{"formula": "BaPdZn2Si", "sg": "I4mm", "case": "+4.5% shear strain between [110] and [001]", "xc": "HSE06", "lowest optical phonon at the zone centre (negative if imaginary) [cm⁻¹]": 83.15}
{"formula": "orthorhombic Zr₂MoSi₆", "sg": "C222", "xc": "PET-OMat-S (machine-learned potential)", "lowest optical phonon at the zone centre (negative if imaginary) [cm⁻¹]": 130.9}